Computed values

Within DFT (PBEsol), AlAs (aluminium arsenide) is found to have a Vickers hardness predicted by an empirical model of 5.842 GPa, a polycrystalline longitudinal elastic wave velocity vl of 5.773 km s⁻¹, a shear sound speed (polycrystalline) of 3.275 km s⁻¹ and an elastic Debye temperature θD of 378.7 K. When AlAs (F-43m) is measured, the Vickers hardness is 5 GPa (zincblende), the longitudinal speed of sound is 5.7 km/s (approximate, derived from GaAs/AlAs superlattice line frequencies with elastic model, along growth axis, Raman folded acoustic phonons) and the Debye temperature is 417 K (cubic, 300 K).